GaIn3SSe3 (#156), -1.5% equibiaxial strain in (0001); PET-OMat-S+D3(BJ) (machine-learned potential); atomic volume 27 Å³/atom
MoSi8Ti2V (#123); LDA; atomic volume 13 Å³/atom